{"formula": "PtRuSn2Ta2", "sg": "#115", "xc": "two-component LDA", "positron lifetime in the defect-free lattice [ps]": 173}